crystal  symmetry  theory  result  lab value
GeV₂O₇  C2/c  r2SCAN  formation energy -2.23 eV per atom  -
VSnO₂  P3̄  r2SCAN+U+rVV10  formation energy -1.86 eV per atom  -
TaNF₂  P2₁  r2SCAN+rVV10  net magnetic moment 0.00 μB per atom  -
Cr₃ScAs₃  C2/m  r2SCAN+rVV10  density 5.86 g/cm³; energy above competing phases 61 meV/atom; cohesive energy 4.15 eV/atom; states at Fermi level 0.39 per eV per atom  -
V₂Cs₂As₂S  Cmmm  HSE06  theoretical band gap 0.00 eV  -
La3Ga2P  Cmmm  r2SCAN  bulk modulus 60 GPa  -
vanadium dioxide(M)  -  r2SCAN+U  density 4.64 g/cm³; energy above competing phases 9 meV/atom  density = 4.65 g/cm³
ZrGaAuO₄  P1̄  r2SCAN  volume 12.9 Å³ per atom  -
Al₄Ge₃SiSe₄  P3m1  HSE06  theoretical least direct gap 1.32 eV; theoretical band gap with spin-orbit coupling 0.58 eV  -
Pd₂NbYSe₅  Amm2  r2SCAN+rVV10  density 6.53 g/cm³; energy above competing phases 87 meV/atom; cohesive energy 4.73 eV/atom; states at Fermi level 0.26 per eV per atom  -
Pd₂V (3 1 1̄) surface  C2/c  r2SCAN  work function 4.48 eV  -
Ga₂MgC₂  P2₁/m  r2SCAN  volume 15.5 Å³ per atom  -